crystal, system, functional, remark, result
gas-phase abstraction from SiH3N(CH3)2 by atomic fluorine to form SiH2N(CH3)2 and HF, -, CCSD(T)//ωB97X-D3(BJ), -, ΔH_r(T = 298 K) -192.9 kJ/mol
the gas-phase abstraction NiCl2 + SiCl3 → NiCl + SiCl4, -, PW6B95-D3(BJ)//ωB97X-D3(BJ), the same calculation in ωB97M-V missed its lab check on transition metals' reaction enthalpies, ΔH_r(T = 298 K) -98.7 kJ/mol
the gas-phase oxidative addition Rh(C2H4)2(acac) + HBr → RhH(C2H4)2(acac)Br, acac: acetylacetonate, PBE0-D3(BJ)//ωB97X-D3(BJ), the same calculation in ωB97M-V missed its lab check on transition metals' reaction enthalpies, ΔH_r(T = 298 K) -7.4 kJ/mol
gas-phase abstraction from Ta(CH3)3Cl2 by atomic fluorine to form Ta(CH2)(CH3)2Cl2 and HF, -, CCSD(T)//ωB97X-D3(BJ), the same calculation in ωB97M-V missed its lab check on transition metals' reaction enthalpies, ΔH_r(T = 298 K) -158.6 kJ/mol
the gas-phase abstraction Ir(Me-amd)(CO)2 + OH → Ir(CH3NC(CH2)NCH3)(CO)2 + H2O, "Me-amd: N,N'-dimethylacetamidinate", ωB97M-V//ωB97X-D3(BJ), this method missed its lab check on transition metals' reaction enthalpies, ΔH_r(T = 298 K) -86.8 kJ/mol; reaction Gibbs energy Δ_rG at 100 °C and 1 bar -88.2 kJ/mol; reaction Gibbs energy Δ_rG at 200 °C and 1 bar -89.1 kJ/mol; reaction Gibbs energy Δ_rG at 300 °C and 1 bar -90.2 kJ/mol; reaction Gibbs energy Δ_rG at 400 °C and 1 bar -91.3 kJ/mol
the gas-phase protolysis ScBr2F + HF → ScBrF2 + HBr, -, ωB97M-V//ωB97X-D3(BJ), this method missed its lab check on transition metals' reaction enthalpies, ΔH_r(T = 298 K) -20.6 kJ/mol; reaction Gibbs energy Δ_rG at 100 °C and 1 bar -22.8 kJ/mol; reaction Gibbs energy Δ_rG at 200 °C and 1 bar -23.6 kJ/mol; reaction Gibbs energy Δ_rG at 300 °C and 1 bar -24.4 kJ/mol; reaction Gibbs energy Δ_rG at 400 °C and 1 bar -25.3 kJ/mol
vapor-phase conversion of Sn(CH3)4 and GeH4 into SnH(CH3)3 and GeH3CH3 by exchange of ligands, -, PW6B95-D3(BJ)//ωB97X-D3(BJ), not checked against measurements, ΔH_r(T = 298 K) -3.1 kJ/mol
the gas-phase ligand exchange Ru(acac)2(CO)2 + AlCl3 → Ru(acac)Cl(CO)2 + Al(acac)Cl2, acac: acetylacetonate, PBE0-D3(BJ)//ωB97X-D3(BJ), not checked against measurements, ΔH_r(T = 298 K) -79.6 kJ/mol
gas-phase protolysis NbH3Cp2 + CH3OH → NbH2(CH3O)Cp2 + H2, -, ωB97M-V//ωB97X-D3(BJ), this method missed its lab check on transition metals' reaction enthalpies, ΔH_r(T = 298 K) -0.2 kJ/mol; reaction Gibbs energy Δ_rG at 100 °C and 1 bar 14.1 kJ/mol; reaction Gibbs energy Δ_rG at 200 °C and 1 bar 18.0 kJ/mol; reaction Gibbs energy Δ_rG at 300 °C and 1 bar 21.5 kJ/mol; reaction Gibbs energy Δ_rG at 400 °C and 1 bar 24.9 kJ/mol
the gas-phase oxidative addition Ru(CH2CHCHCH2)(CO)2 + SiH2Cl2 → RuH(CH2CHCHCH2)(SiHCl2)(CO)2, -, r2SCAN-D4//ωB97X-D3(BJ), "the same calculation in ωB97M-V missed its lab check on transition metals' reaction enthalpies; a species has a lower, rearranged form; the bond is only partly broken in the product", ΔH_r(T = 298 K) -128.3 kJ/mol
the gas-phase protolysis BBr(OH)2 + H2O → B(OH)3 + HBr, -, PW6B95-D3(BJ)//ωB97X-D3(BJ), -, ΔH_r(T = 298 K) -53.1 kJ/mol
gas-phase ligand exchange MoHCp(CO)3 + Al(CH3)3 → MoH(CH3)(CO)3 + Al(CH3)2Cp, -, PBE0-D3(BJ)//ωB97X-D3(BJ), not checked against measurements, ΔH_r(T = 298 K) 244.1 kJ/mol
the gas-phase protolysis Ta(NH2)3Br2 + NH3 → Ta(NH2)4Br + HBr, -, PW6B95-D3(BJ)//ωB97X-D3(BJ), the same calculation in ωB97M-V missed its lab check on transition metals' reaction enthalpies, ΔH_r(T = 298 K) 69.3 kJ/mol
gas-phase oxidative-addition pathway from RhCl(CO)2 + H2S to RhH(SH)Cl(CO)2, -, r2SCAN-D4//ωB97X-D3(BJ), the same calculation in ωB97M-V missed its lab check on transition metals' reaction enthalpies, ΔH_r(T = 298 K) -58.9 kJ/mol
gas-phase abstraction Co(EtCp)2 + OH → Co(cyclo[C(CHCH3)CHCHCHCH])(EtCp) + H2O, -, PBE0-D3(BJ)//ωB97X-D3(BJ), the same calculation in ωB97M-V missed its lab check on transition metals' reaction enthalpies, ΔH_r(T = 298 K) -136.9 kJ/mol
gas-phase ligand exchange Pt(CH3)3Cp + AlCl3 → Pt(CH3)2CpCl + Al(CH3)Cl2, -, PBE0-D3(BJ)//ωB97X-D3(BJ), not checked against measurements, ΔH_r(T = 298 K) 64.7 kJ/mol
the gas-phase ligand exchange Mo(CH3)3Cl2 + Al(CH3)3 → Mo(CH3)4Cl + Al(CH3)2Cl, -, PBE0-D3(BJ)//ωB97X-D3(BJ), not checked against measurements, ΔH_r(T = 298 K) -26.5 kJ/mol
the gas-phase abstraction SiH(CH3)3 + NH2 → Si(CH3)3 + NH3, -, PW6B95-D3(BJ)//ωB97X-D3(BJ), -, ΔH_r(T = 298 K) -55.4 kJ/mol
bimolecular gas-phase abstraction step CF3 + RhH(CO)4 → CHF3 + Rh(CO)4, -, PBE0-D3(BJ)//ωB97X-D3(BJ), the same calculation in ωB97M-V missed its lab check on transition metals' reaction enthalpies, ΔH_r(T = 298 K) -154.3 kJ/mol
gas-phase ligand exchange Ir(EtCp)(cod) + AlCl3 → Ir(cod)Cl + Al(EtCp)Cl2, "cod: 1,5-cyclooctadiene", PBE0-D3(BJ)//ωB97X-D3(BJ), not checked against measurements, ΔH_r(T = 298 K) 145.8 kJ/mol
the gas-phase oxidative addition MoI4 + H2O → MoH(OH)I4, -, PW6B95-D3(BJ)//ωB97X-D3(BJ), the same calculation in ωB97M-V missed its lab check on transition metals' reaction enthalpies, ΔH_r(T = 298 K) 102.0 kJ/mol
gas-phase abstraction Mo((CH3)3CN)2(N(CH3)2)2 + CH3 → Mo((CH3)3CN)2(CH3NCH2)(N(CH3)2) + CH4, -, ωB97M-V//ωB97X-D3(BJ), this method missed its lab check on transition metals' reaction enthalpies, ΔH_r(T = 298 K) -70.8 kJ/mol; reaction Gibbs energy Δ_rG at 100 °C and 1 bar -70.9 kJ/mol; reaction Gibbs energy Δ_rG at 200 °C and 1 bar -70.9 kJ/mol; reaction Gibbs energy Δ_rG at 300 °C and 1 bar -70.8 kJ/mol; reaction Gibbs energy Δ_rG at 400 °C and 1 bar -70.8 kJ/mol
vapor-phase conversion of ScBr3 and SiH2Cl2 into ScHBr2 and SiHBrCl2 by exchange of ligands, -, r2SCAN-D4//ωB97X-D3(BJ), not checked against measurements, ΔH_r(T = 298 K) 141.1 kJ/mol
gas-phase protolysis MoHCp2F + HF → MoCp2F2 + H2, -, PBE0-D3(BJ)//ωB97X-D3(BJ), the same calculation in ωB97M-V missed its lab check on transition metals' reaction enthalpies, ΔH_r(T = 298 K) -3.9 kJ/mol